Al2 As6 Ga6 N1 P1 (No. 38) | PBEsol | density of states within about 0.4 eV of the Fermi level: 0.049 states/eV per atom | energy of mixing from Ga3AlPAs3 and Ga3AlNAs3 in the Pmm2 structure: -3.318 meV/atom
FeCo2Ni4 (R3m) | PBEsol | lowest optical phonon at the zone centre (negative if imaginary): 71.05 cm⁻¹